With HISS, we obtain for Ru2CoAl3 (Cmmm) a mean atomic volume of 12.4 Å³ per atom.